gaseous HCS, name: thioformyl radical / binary-encounter-Bethe (BEB) theory on G0W0 levels//ωB97X-D3(BJ) (remark: not checked against measurements) / electron-impact ionisation rate coefficient for Maxwellian electrons at kT = 2 eV: 2.4e-16 m³/s / electron-impact ionisation rate coefficient for Maxwellian electrons at kT = 3 eV: 1.7e-15 m³/s / electron-impact ionisation rate coefficient for Maxwellian electrons at kT = 5 eV: 9.8e-15 m³/s / electron-impact ionisation rate coefficient for Maxwellian electrons at kT = 10 eV: 4.7e-14 m³/s
trimolybdenum silicide (No. 223), B bound to the Si vacancy, B next to 12 Mo, including the vacancy's formation, B taken from B2H6 with release of H2, removed Si referred to the pure element / r2SCAN+rVV10 on rescaled r2SCAN geometries (remark: not checked against measurements) / solution energy without ZPE correction: 1.96 eV / solution energy including r2SCAN zero-point energy: 1.56 eV
InAlP2 (No. 115), Cd_Al / HSE06 hybrid DFT / dNN(Cd–P) at q = 0: 2.52 Å / cadmium displacement from the lattice site in the 0 charge state: 0.03 Å / dNN(Cd–P) at q = -1: 2.54 Å / cadmium displacement from the lattice site in the -1 charge state: 0.01 Å
amorphous SiO2 with 4.1 OH per nm², band of the O-H stretch of hydrogen-bonded OH bonded to Si (the 2nd highest in wavenumber of 3 such; one mode per cell) at the reacting site after the step O-H* + SiMe3(OMe) → O-SiMe2(OMe)* + CH4, 1.5 nm² cell / rev-vdW-DF2 (remark: not checked against measurements; one small patch, and a learned potential made the glass; the product may have lower forms) / integrated IR absorption intensity per cell, polarised along the surface normal: 0.8 km/mol
bare, unpassivated (110) In0.5Ga0.5As, C atom (bonded to 3 H and O) of intact adsorbed MeOH, coverage 0.69 per nm² / r2SCAN ΔSCF on r2SCAN+rVV10 geometries (remark: not checked against measurements; the alloy is an ordered stand-in) / initial-state part of the C 1s shift (relative to C bonded to 3 H and O in gaseous MeOH): 1.19 eV
interstitial oxygen near the interface between amorphous HfO2 and the underlying amorphous InGaZnO4, 1.1 Å into the amorphous HfO2 from interface 2, bonded to 1 Hf + 1 O + 1 Zn at charge +2, bonded to 3 Hf at charge -2 / HSE06 hybrid DFT (remark: one site in one model; its depth differs with its charge) / total spin magnetisation in charge state +2: 0.00 μB / shortest bond length of the O atom, to O, charge state +2: 1.436 Å / q_IAO(O), charge state +2: -0.55 e
Re (P63/mmc), free-standing 0.65 nm diameter [0001] nanowire, 10 atoms per repeat / r2SCAN meta-GGA / density of states at the Fermi level: 0.760 states/(eV atom)
single Y atom on free-standing ML 1T-PtSe2 with a top-bottom Se vacancy pair at the shortest possible separation / rev-vdW-DF2 on r2SCAN+rVV10 geometries (remark: the same calculation in r2SCAN+rVV10 missed its lab check) / transition-state energy for penetration relative to the free atom: -6.29 eV / energy of the penetration transition state referenced to the adatom on the pristine sheet: -2.01 eV
amorphous In-Ga-Zn oxide (In:Ga:Zn = 2:1:3), O atom (of a hydroxyl; neighbours Zn at 1.99 Å (which has 4 O), Zn at 2.13 Å (4 O), Zn at 2.16 Å (5 O); H at 0.987 Å; 0.99 Å from the defect) at interstitial H (charge +1; as a hydroxyl; nearest metals Zn at 2.3 Å, Zn at 2.5 Å, Zn at 2.5 Å, Zn at 2.6 Å and Ga at 2.8 Å) / r2SCAN meta-GGA (remark: such values missed their lab check; a learned potential made the glass) / nuclear quadrupole coupling constant C_Q of ¹⁷O: -4.57 MHz / asymmetry parameter of the nuclear quadrupole interaction: 0.58
OH/H-terminated AlN(10-10) (one OH on each surface Al, one H on each surface N), band of the torsion of CH3 bonded to N (mixed with the skeletal bend at Hf bonded to three N and two O; 3 modes per cell) at the reacting site after the step O-H* + Hf(NMe2)4 → O-Hf(NMe2)3* + HNMe2, 0.9 nm² cell / r2SCAN+rVV10 (remark: noisy force constants; the product may have lower forms; less sure, as it couples to atoms that were held) / assigned motion's contribution to the vibrational band: 43 %
gas-phase ion-pair formation e⁻ + VEt3(OH) → VEt2(OH)⁺ (rearranged) + C2H5⁻ + e⁻ / PBE0-D3(BJ)//ωB97X-D3(BJ) (remark: not checked against measurements) / thermochemical threshold at 0 K: 8.77 eV
Si-Si bond cleavage in Si(SiH3)2(OH)-SiH3 (a cluster model of silicon) by OH⁻ in aqueous solution, 4 further explicit waters, etchant at 1 mol/L, associative path / ωB97M-V/SMD//B3LYP-D4 (remark: this method missed its lab check; the change with temperature is unreliable) / activation free energy at 80 °C (largest rise from the reactants or any earlier minimum): 39.1 kJ/mol / log10 of the Eyring rate constant per bond (s⁻¹) at 80 °C and 1 M etchant: 7.1
alpha-Al2O3 (R-3c), Ge on Al's site next to N on O's site, charge -1, spin 1/2, about C1 symmetry / r2SCAN on HSE06 geometries (remark: this charge is never the stable one) / total spin population on the Al atoms: 0.02 electrons / total spin population on the Ge atoms: 0.42 electrons / total spin population on the N atoms: 0.10 electrons / total spin population on the O atoms: 0.46 electrons
amorphous In-Ga-O with In:Ga = 1:5, Ga atom (bonded to 4 O; to 5 O without the defect; 2.13 Å from the defect) at an O vacancy (charge 0; the missing O was bonded to 3 Ga; nearest metals Ga at 1.5 Å, Ga at 2.0 Å, Ga at 2.1 Å, In at 3.5 Å and Ga at 3.7 Å) / r2SCAN meta-GGA (remark: such values missed their lab check; a learned potential made the glass; the sign means little, as η is near 1) / quadrupole interaction constant C_Q of the ⁷¹Ga nucleus: -19.8 MHz / asymmetry parameter of the nuclear quadrupole interaction: 0.99
cleavage of the Al–N bond by aqueous OH⁻ in the Al(NH2)2(NH3)-NHAl(NH2)2(NH3) cluster model of AlN, 3 further explicit waters, etchant at 1 mol/L, hydrolysis / ωB97M-V/SMD//B3LYP-D4 (remark: this method missed its lab check; a structure keeps a stray imaginary mode; includes the metal's uptake of water; the metal may hold too few waters; forms with a further bridge, which can be much lower, were left out) / ΔG of the reactant complex vs. separated reactants (25 °C): -128.1 kJ/mol
amorphous mixed oxide of indium, gallium and zinc in the atomic proportions 3:2:1, O atom (bonded to 2 In and 1 Ga; 2.82 Å from the defect) at an O vacancy holding one H (charge +1; as H on metal; the missing O was bonded to 2 In and 2 Ga; nearest metals Ga at 1.8 Å, Ga at 2.1 Å, In at 2.5 Å, In at 2.6 Å and In at 3.6 Å) / HSE06 on r2SCAN geometries (remark: such values missed their lab check; a learned potential made the glass) / nuclear quadrupole coupling constant C_Q of ¹⁷O: 6.36 MHz